First-principles data

Ba3CaRh2O8 [P-3m1] was studied in r2SCAN, where its average volume per atom equals 16.5 Å³/atom.

Within HSE06, K2SrZn2Se3S [P1] is found to have an average volume per atom of 28.6 Å³/atom.

triclinic InSbS4 [P-1, No. 2] was studied in r2SCAN, where its DOS near EF (about ±0.4 eV) equals 0.258 states/eV per atom.

Within PBEsol, CdBH5 [C2/c] (on the lattice of ZnBH5) is found to have a computed minimum direct band gap of 2.688 eV.

trigonal ordered In0.25Ga0.75As0.75Sb0.25 [P3m1, No. 156] was studied in LDA (remark: doubtful: it includes the strain energy of another functional's geometry), where its enthalpy of formation equals -0.20 eV per atom.

Within LDA, hexagonal CoB (cobalt monoboride) [P6_3/mmc, No. 194] is found to have a DOS near EF (about ±0.2 eV) of 0.189 states/eV per atom and a mean magnitude of the group velocity on the Fermi surface of 5.489 10⁵ m/s.

orthorhombic PbPtO3 [Cmcm, No. 63] (lattice parameters set to BaPtO3 values) was studied in r2SCAN, where its bulk modulus B equals 80 GPa.

Within DD-r²SCANH, trigonal H8TiN2F6 [P-3m1, No. 164] is found to have a strong-absorption onset (α = 10 μm⁻¹) of 10.40 eV, a power reflection coefficient at 589 nm of 3.202 %, a refractive index at 589 nm of 1.436, a 589 nm extinction coefficient of 0.000, a refractive index at 193 nm of 1.502 and a 193 nm extinction coefficient of 0.000.

hexagonal SrLiP [P6_3/mmc, No. 194] was studied in PBEsol, where its a-axis length equals 4.345 Å, its lattice parameter c equals 7.915 Å, its ρ equals 3.222 g cm⁻³ and its mean distance to the closest neighbouring atom equals 2.737 Å.

Within HSE06, monoclinic Y2Ag2ZrSnS8 [C2/m, No. 12] is found to have a computed Eg of 0.90 eV.

Within LDA, orthorhombic Ti2In3 [Fdd2, No. 43] (remark: doubtful: it includes the strain energy of another functional's geometry) is found to have an enthalpy of formation of -0.12 eV per atom.

Within rVV10, TiZr3SSe7 [P3m1] (+3.6% biaxial strain in the (0001) plane) (remark: doubtful: the gap is so narrow that the bands may be crossed or inverted) is found to have a computed minimum direct band gap of 0.029 eV.